Simulation summary

At the r2SCAN meta-GGA level, Cu₂BiSbS₂H₄ (Amm2) shows a mean density of states in a window of roughly ±0.2 eV centred on E_F of 0.052 states/eV per atom.
At the WC level, TiVN₂ (R-3m) shows a mean density of states in a window of roughly ±0.2 eV centred on E_F of 0.542 states/eV per atom and a Fermi velocity averaged over the Fermi surface of 4.717 10⁵ m/s.
At the r2SCAN meta-GGA level, ZrNi₅As (P4/mmm) shows a mean density of states in a window of roughly ±0.2 eV centred on E_F of 0.476 states/eV per atom.
At the DFT-LDA level, ZrPo (P63/mmc) (+0.5% uniaxial strain along [1-100]) shows a mean density of states in a window of roughly ±0.2 eV centred on E_F of 0.387 states/eV per atom.
At the HSE06 hybrid DFT level, RuCu₂Al₃ (P-3m1) shows a mean density of states in a window of roughly ±0.2 eV centred on E_F of 0.252 states/eV per atom.
According to rev-vdW-DF2, MnFe (P6mm) has a mean density of states in a window of roughly ±0.2 eV centred on E_F of 1.462 states/eV per atom, a spin polarisation near the Fermi level of -15.82 % and a highest spin moment of any atom of 3.353 μ_B.
According to DFT-LDA, sulfur (S) (I4/mmm) has a mean density of states in a window of roughly ±0.2 eV centred on E_F of 0.328 states/eV per atom and a Fermi velocity averaged over the Fermi surface of 8.760 10⁵ m/s.
At the r2SCAN meta-GGA level, CaHgSn (P6₃/mmc) (remark: doubtful: it relaxed to a cell whose proportions differ from the given one's by over 8%) shows a mean density of states in a window of roughly ±0.2 eV centred on E_F of 0.175 states/eV per atom.
According to HSE06 hybrid DFT, L12 Ag₃In has a mean density of states in a window of roughly ±0.2 eV centred on E_F of 0.253 states/eV per atom and a Fermi velocity averaged over the Fermi surface of 14.53 10⁵ m/s.
At the vdW-DF3-opt2 level, ZrPd₈ (I4/mmm) (at 8 GPa) shows a mean density of states in a window of roughly ±0.2 eV centred on E_F of 0.914 states/eV per atom.
At the DFT (PBEsol) level, La2Ni4InSi3 (P-4m2) (-1.5% uniaxial strain along [100]) shows a mean density of states in a window of roughly ±0.2 eV centred on E_F of 0.708 states/eV per atom, an E_strained − E_unstrained of 1.643 meV per atom and a uniaxial stress (tension positive) of -1.873 GPa.
According to r2SCAN meta-GGA, VRe (Pm-3m) has a mean density of states in a window of roughly ±0.2 eV centred on E_F of 0.450 states/eV per atom, a Fermi velocity averaged over the Fermi surface of 5.262 10⁵ m/s and a total energy with respect to the Imma structure of -38.66 meV per atom.
At the r2SCAN meta-GGA level, Ni₄CoAl₅ (P4/mmm) shows a mean density of states in a window of roughly ±0.2 eV centred on E_F of 0.445 states/eV per atom, a G_VRH of 83.58 GPa, a polycrystalline Young's modulus (Hill) of 217.3 GPa, an elastic modulus C11 of 239.6 GPa, an elastic modulus C12 of 147.6 GPa and an elastic modulus C13 of 156.7 GPa.
At the SCC-DFTB (tight binding) level, Ag (Im-3m) shows a mean density of states in a window of roughly ±0.2 eV centred on E_F of 0.350 states/eV per atom and a Fermi velocity averaged over the Fermi surface of 11.52 10⁵ m/s.
At the HSE06 hybrid DFT level, Zr₃VIn₂C₂ (P3m1) shows a mean density of states in a window of roughly ±0.2 eV centred on E_F of 0.252 states/eV per atom, a G_VRH of 95.34 GPa, a polycrystalline Young's modulus (Hill) of 230.6 GPa, an elastic modulus C11 of 272.7 GPa, an elastic modulus C12 of 67.72 GPa and an elastic modulus C13 of 64.63 GPa.
According to PBEsol+SOC, VSeTe (P3m1) has a mean density of states in a window of roughly ±0.2 eV centred on E_F of 0.772 states/eV per atom, a highest spin moment of any atom of 1.066 μ_B and a maximum absolute site-resolved orbital moment m_orb of 0.007 μ_B.
According to HSE06 hybrid DFT, MnVSe₃ (P2₁/m) has a mean density of states in a window of roughly ±0.2 eV centred on E_F of 0.089 states/eV per atom and a highest spin moment of any atom of 3.939 μ_B.
At the OFR2 level, LaPtPb₂Si (I4mm) shows a mean density of states in a window of roughly ±0.2 eV centred on E_F of 0.303 states/eV per atom.
According to BLYP, ZrTaNi2Si4 (P4mm) has a mean density of states in a window of roughly ±0.2 eV centred on E_F of 0.680 states/eV per atom, a spin polarisation near the Fermi level of -1.05 % and a highest spin moment of any atom of 0.136 μ_B.
At the DFT (PBEsol) level, Co₂Ir₂NiAg (Amm2) shows a mean density of states in a window of roughly ±0.2 eV centred on E_F of 1.424 states/eV per atom, a spin polarisation near the Fermi level of -15.20 % and a highest spin moment of any atom of 1.558 μ_B.
At the DFT-LDA level, IrSi2 (Fm-3m) shows a mean density of states in a window of roughly ±0.2 eV centred on E_F of 0.320 states/eV per atom, a Fermi velocity averaged over the Fermi surface of 8.277 10⁵ m/s, a G_VRH of 24.65 GPa, a polycrystalline Young's modulus (Hill) of 70.94 GPa, an elastic modulus C11 of 213.3 GPa and an elastic modulus C12 of 182.4 GPa.
At the r2SCAN meta-GGA level, LuHfIn (P4/nmm) shows a mean density of states in a window of roughly ±0.2 eV centred on E_F of 0.751 states/eV per atom.
According to DFT (PBEsol), Li2CdTl (F-43m) has a mean density of states in a window of roughly ±0.2 eV centred on E_F of 0.254 states/eV per atom, a Fermi velocity averaged over the Fermi surface of 10.97 10⁵ m/s, a G_VRH of 18.59 GPa, a polycrystalline Young's modulus (Hill) of 47.96 GPa, an elastic modulus C11 of 46.16 GPa and an elastic modulus C12 of 34.07 GPa.
According to HSE06 hybrid DFT, Hf₅ZrZn₂O₂ (Amm2) has a mean density of states in a window of roughly ±0.2 eV centred on E_F of 0.389 states/eV per atom.
At the r2SCAN meta-GGA level, lanthanum manganite (LaMnO₃) (Imma) shows a mean density of states in a window of roughly ±0.2 eV centred on E_F of 0.105 states/eV per atom, a spin polarisation near the Fermi level of 100 % and a highest spin moment of any atom of 3.760 μ_B. Experimentally, LaMnO3 (orthorhombic, Pnma) has an ordered moment of 3.7 μB (for Mn, 4.2 K).
According to HSE06 hybrid DFT, Sc₂NbB₆ (P6/mmm) has a mean density of states in a window of roughly ±0.2 eV centred on E_F of 0.135 states/eV per atom.
According to HSE06 hybrid DFT, Ti₂ZnN (P6₃/mmc) has a mean density of states in a window of roughly ±0.2 eV centred on E_F of 0.332 states/eV per atom, a G_VRH of 111.7 GPa, a polycrystalline Young's modulus (Hill) of 270.2 GPa, an elastic modulus C11 of 341.0 GPa, an elastic modulus C12 of 88.93 GPa and an elastic modulus C13 of 64.70 GPa.
According to LDA (VWN), Rb2ScRuO6 (Fm-3m) has a mean density of states in a window of roughly ±0.2 eV centred on E_F of 0.402 states/eV per atom.
According to DFT (PBEsol), Ti₂IrPtNi₂Al₂ (P-4m2) has a mean density of states in a window of roughly ±0.2 eV centred on E_F of 0.827 states/eV per atom.
According to r2SCAN meta-GGA, Ti3Co2PdSi3 (Amm2) has a mean density of states in a window of roughly ±0.2 eV centred on E_F of 0.715 states/eV per atom.
At the HSE06 hybrid DFT level, In₂ZrC (P6₃/mmc) shows a mean density of states in a window of roughly ±0.2 eV centred on E_F of 0.633 states/eV per atom.
According to r2SCAN+SOC, La₃Cu₂Sn₄ (C2/m) (under biaxial strain of +2% in the (100) plane) has a mean density of states in a window of roughly ±0.2 eV centred on E_F of 0.420 states/eV per atom.